GeSi₂O₆ [C222], uniaxial ε_[100] = +1%, ε⊥ = 0 by DFT-PBE (remark: doubtful) → hole mass (harmonic mean over directions) 2.818 m_e
TaZrSi₂ [R-3m], +2% (0001) biaxial strain, out-of-plane dimension fixed by DFT-PBEsol → lowest optical phonon at the zone centre (negative if imaginary) 134.5 cm⁻¹
Ru4GeSi3 [R3] by DFT (LDA) → energy of formation -0.57 eV per atom
GeSiO₄ [P2₁/c], under uniaxial strain of +1.5% in the [001] direction by DFT (LDA) → mean electron mass 0.37 electron masses
Ca₂Mg₃Si [R-3m] by PET-OMAD-S (machine-learned potential) → bulk modulus 36 GPa
CdZn₃S₂Te₂ [Amm2], Ima2-type ordering by DFT-PBE (remark: doubtful: it includes the strain energy of another functional's geometry) → energy relative to the Cmm2 order 2.927 meV/atom
SrTiO₃ [P4mm], at p = 5 GPa by DFT-PBEsol → lattice constant a 3.863 Å, lattice constant c 3.862 Å, density 5.287 g/cm³, mean distance to the nearest neighbour 2.087 Å, change in volume -2.662 % [lab value: SrTiO3 (Pm-3m) at ambient pressure: density 5110 kg/m³ (298 K)]
InGaN2 [R3m] by PET-OMat-S (machine-learned potential) → energy of formation -0.17 eV per atom